Q: What does ωB97X-D3(BJ) give for the gas-phase protolysis Ti(N(CH3)2)2Cl2 + N2H4 → Ti(N(CH3)2)2(NH2NH)Cl + HCl?
A: The bond length r(Ti–Cl) (reactant 1, reacting bond) is 2.23 angstrom, the first-reactant Mayer bond order for the Ti–Cl bond that undergoes reaction is 1.03, the Hirshfeld charge of Ti in the first reactant is 0.45 e, the bond distance d(H–N) (reactant 2, reacting bond) is 1.02 angstrom and the H-N Mayer BO (reacting bond, reactant 2) is 0.99.